DFT results

We ran r2SCAN on HSE06 geometries on a nearest-neighbor Ta_Hf–F_O pair in HfZrO4 (Pc) (polar orthorhombic phase, Hf and Zr in alternate (001) planes, charge -1, spin 1/2, on the O site with 2 Hf and 2 Zr at a mean 2.19 Å, about C1 symmetry, nucleus: Zr with 7 O at 2.04 to 2.31 Å, 3.17 Å from the atom with the most spin) (remark: not checked against measurements; this charge is never the stable one) and found that its CQ(⁹¹Zr) is -25.2 MHz.

We ran HSE06 on a nearest-neighbor N_O–Al_Si pair in ZrSiO4 (I4_1/amd) (charge +3, spin 1/2, about C1 symmetry, nucleus: Zr with 8 O at 2.08 to 2.65 Å, 3.44 Å from the atom with the most spin) and found that its CQ(⁹¹Zr) is -42.7 MHz, its EFG asymmetry (Vxx − Vyy)/Vzz is 0.25, its atomic spin population (Voronoi partitioning) is 0.012 electrons, its l = 0 projected spin population in the atom's PAW sphere is 0.001 electrons, its PAW-sphere p spin population of the atom is 0.001 electrons and its d-orbital spin population in the atom's PAW sphere is 0.006 electrons.

When a nearest-neighbor Hf_Zr–Ga_Zr pair in m-ZrO2 (charge 0, spin 1/2, about C1 symmetry, nucleus: Zr with 7 O at 2.05 to 2.29 Å, 2.29 Å from the atom with the most spin) is calculated with HSE06 (remark: a lower, rearranged state exists), the CQ(⁹¹Zr) is -35.4 MHz, the EFG asymmetry (Vxx − Vyy)/Vzz is 0.32, the atomic spin population (Voronoi partitioning) is -0.012 electrons, the l = 0 projected spin population in the atom's PAW sphere is -0.002 electrons, the PAW-sphere p spin population of the atom is -0.001 electrons and the d-orbital spin population in the atom's PAW sphere is -0.009 electrons.

We ran DD-PBE0 on HSE06 geometries on P on Si's site next to Zr on Si's site in alpha-quartz SiO2 (P3221) (charge 0, spin 1/2, about C1 symmetry, nucleus: Zr with 5 O at 1.92 to 2.76 Å, part of the defect, 3.15 Å from the atom with the most spin) (remark: this charge is never the stable one) and found that its CQ(⁹¹Zr) is 45.6 MHz and its atomic spin population (Voronoi partitioning) is 0.001 electrons.

We ran r2SCAN on HSE06 geometries on a nearest-neighbor Zr_Hf–Y_Hf pair in monoclinic HfO2 (P2_1/c) (charge 0, spin 1/2, about C1 symmetry, nucleus: Zr with 7 O at 1.99 to 2.26 Å, part of the defect, 3.72 Å from the atom with the most spin) (remark: the sign means little, as η is near 1) and found that its CQ(⁹¹Zr) is -28.3 MHz.

We ran HSE06 on a nearest-neighbor Zr_Al–Sc_Al pair in w-AlN (charge -1, spin 1, about Cs symmetry, nucleus: Zr with 5 N at 2.09 to 2.71 Å, part of the defect and with the most spin) (remark: not checked against measurements) and found that its CQ(⁹¹Zr) is -29.1 MHz and its EFG asymmetry (Vxx − Vyy)/Vzz is 0.59.